HSE06 ΔSCF on r²SCAN+rVV10 geometries run on (0001)-oriented β-Si3N4 with surface concentrations of 6.0 × 10¹⁴ NH2/cm² and 6.0 × 10¹⁴ NH/cm², N atom (in C10H24N3W; bonded to 2 C and W) of the adsorbed product of the step N-H* + W(NtBu)2(NMe2)2 → N-W(NtBu)2(NMe2)* + HNMe2, coverage 0.67 per nm² (remark: not checked against measurements; the product may have lower forms) finished: core-level N 1s binding-energy shift (relative to N bonded to 2 C and W in gaseous W(NtBu)2(NMe2)2) = -0.79 eV
r²SCAN ΔSCF run on monoclinic zirconium oxide, nitrogen-for-oxygen substitution complexed with an oxygen monovacancy (N_{O}–V_{O}), charge -1, on the O site with 4 Zr at 2.15 to 2.27 Å, atom: N with 4 Zr at 2.10 to 2.23 Å and 2 O at 2.58 to 2.69 Å, part of the defect (remark: such values missed their lab check) finished: ΔE_B(N 1s) relative to N_O (q = -1) = 0.07 eV, N 1s BE shift due to initial-state effects, relative to the N-on-O defect at q = -1 = 0.13 eV, final-state component of the N 1s CLS (vs. N_O with q = -1) = -0.06 eV
RPBE ΔSCF on r²SCAN+rVV10 geometries run on Ru(0001)-(2×2) with 0.25 ML of O in hcp sites, N atom (bonded to N and C, and to Ru of the surface) of intact adsorbed benzotriazole, coverage 0.99 per nm² (remark: not checked against measurements) finished: core-level N 1s binding-energy shift (relative to N bonded to N and C in gaseous benzotriazole, after adding the adsorbate-free surface's work function) = -0.97 eV
r²SCAN ΔSCF on r²SCAN+rVV10 geometries run on dried a-SiO2 slab with a free OH coverage of 1.4 nm⁻² and strained Si exposed at the surface, N atom (bonded to 2 N) of intact adsorbed benzotriazole, coverage 0.69 per nm² (remark: not checked against measurements; one small patch, and a learned potential made the glass; the surface is metastable, as it has a lower form; less sure, as electrons probably drifted into a level that the hole pulls down) finished: core-level N 1s binding-energy shift (relative to N bonded to 2 N in gaseous benzotriazole) = 1.67 eV, final-state (screening) part of the N 1s shift (relative to N bonded to 2 N in gaseous benzotriazole) = -0.93 eV
RPBE ΔSCF on r²SCAN+rVV10 geometries run on clean NiSi(010) (Pnma setting, b the shortest axis), N atom (in C6H18N3Si; bonded to 2 C and Si; N-C 1.47 to 1.48 Å, N-Si 1.79 Å) of reacted SiH(NMe2)3 (split into C6H18N3Si (on Si) and H (on Ni)), coverage 0.89 per nm² (remark: not checked against measurements; the thin slab distorts; the surface is metastable, as it has a lower form; other products may be lower) finished: N 1s XPS chemical shift vs. gas-phase SiH[N(CH3)2]3 (N bonded to 2 C and Si) after adding the surface's pre-adsorption work function = 0.21 eV
r²SCAN ΔSCF on r²SCAN+rVV10 geometries run on clean (110) surface of molybdenum, N atom (in H3N2; bonded to 2 H and N, and to Mo of the surface) of the adsorbed product of the step N2H4 → NHNH2* + H* (N2H4 dissociates at a bond to H), coverage 0.89 per nm² (remark: not checked against measurements; the product may have lower forms) finished: N 1s CLS (reference: N bonded to 2 H and N in N2H4 gas, adsorbate-free surface WF added) = -0.82 eV, initial-state contribution to the N 1s core-level shift relative to N bonded to 2 H and N in gas-phase N2H4 (work function of the adsorbate-free surface added) = 2.82 eV, ΔBE_final-state(N 1s) relative to N bonded to 2 H and N in N2H4(g) after adding Φ of the adsorbate-free surface = -3.64 eV
PBEsol ΔSCF on r²SCAN+rVV10 geometries run on Si(100)-(2×1) slab with one OH at the same end of every dimer in a row and one H at the opposite end, N atom (in C6H16HfN2; bonded to 2 C and Hf; one of 2 alike) of the adsorbed product of the step O-H* + O-Hf(NEtMe)3* → (O)2Hf(NEtMe)2* + HNEtMe (earlier: Hf(NEtMe)4 binds at O-H and loses NEtMe as HNEtMe), coverage 0.85 per nm² (remark: not checked against measurements; the product may have lower forms) finished: change in N 1s binding energy from its value for N bonded to 2 C and one Hf in tetrakis(ethylmethylamido)hafnium(IV) vapour = -0.50 eV
r²SCAN ΔSCF on HSE06 geometries run on slab of Al0.25Ga0.75N with Si3N4-covered polar faces, N atom (bonded to 2 Al at 1.84 to 1.90 Å and 2 Ga at 1.95 to 2.00 Å; 1.8 Å from the defect's centre; 1.3 Å into the Al0.25Ga0.75N from the interface at the metal face (0001) of Al0.25Ga0.75N) at an Al dangling bond (backed by three N) (charge +1; 1.2 Å into the Al0.25Ga0.75N from the interface at the metal face (0001) of Al0.25Ga0.75N) in a stack (remark: atoms' shifts narrowly missed their lab check; one small model of the interface) finished: ΔE_B(N 1s) with respect to the mean E_B inside the Al0.25Ga0.75N without the defect = 0.54 eV